Q: What does PBEsol+DMFT give for Sn substituting for Ga in Fe4CoGa (space group P4/mmm) (1 in 4)?
A: The largest paramagnetic-state d-shell local moment at long times is 2.364 Bohr magnetons and the max. instantaneous d moment is 2.653 Bohr magnetons.

Task: estimate the r2SCAN+rVV10 result for CuNiSr₂ (space group R3m).
Answer: DOS near EF (about ±0.4 eV) 0.663 states/eV per atom

Task: estimate the HSE06 hybrid DFT result for Bi₂Hg₁₃Se₉Te₆ (space group Cm) (middle pair).
Answer: calculated width of the largest electronic gap close to EF 0.321 eV and calculated occupied-unoccupied gap 0.000 eV

Q: What does HSE06 hybrid DFT give for Al incorporated on the Zn sublattice (site 6 of 6) in HgS₃SeZn₃ (space group P3m1) (1 in 18) (remark: doubtful)?
A: The calculated width of the largest electronic gap close to EF is 1.050 eV.

Task: estimate the HSE06 hybrid DFT result for Ru incorporated on the Ir sublattice (next to 1 Au and 6 La) in AuCoIr₂La₆ (space group R3) (1 in 6).
Answer: DOS near EF (about ±0.4 eV) 0.626 states/eV per atom

Task: estimate the r2SCAN meta-GGA result for the (1 1 0) surface of CaF₆W (space group Fm3̄m) (8.9 Å film).
Answer: E_vac − E_VBM 3.24 eV

Task: estimate the DFT (PBEsol) result for the (1 0 0) surface of AlAu (space group I4/mcm) (13.1 Å film).
Answer: DOS near EF (about ±0.2 eV) 0.277 states/eV per atom

Task: estimate the r2SCAN+rVV10 result for neutral antisite Nb on the vanadium sublattice in N₄Nb₂TaV (space group P6̄m2) (32-atom cell, from the pure elements).
Answer: formation enthalpy -0.25 eV

Task: estimate the r2SCAN+D3(BJ) result for a neutral Ga-site vacancy (site 4 of 4) in Ga₄In₄SSe₇ (space group P1) (32-atom cell).
Answer: mean outward relaxation of the nearest neighbours around the defect -0.535 Å and largest displacement magnitude among host-lattice atoms 1.123 Å

Task: estimate the SOGGA result for a neutral Ag-site vacancy (next to 2 Ag, 4 Cu, 2 Ni and 4 Sn) in Ag₂Cu₃NiSn₂ (space group Pm) (32-atom cell, from the pure elements) (remark: doubtful: it includes the strain energy of another functional's geometry).
Answer: formation enthalpy 0.72 eV

Q: What does HSE06 hybrid DFT give for a (0001)-oriented slab of Mo₂Ta₅ (about 13 Å thick ({111} on the underlying cubic axes), with Nb for the outermost Ta)?
A: The workfunction is 3.48 eV.

Task: estimate the vdW-DF3-opt2 result for the (0 0 1) surface of OZr₂ (space group P4₂/mnm) (4.9 Å film) (remark: doubtful: it includes the strain energy of another functional's geometry).
Answer: surface formation energy 1.90 J m⁻²